First-principles data

Within r²SCAN, Co6Ga2Se6S3 (F222) is found to have a volume of 21 A^3/atom.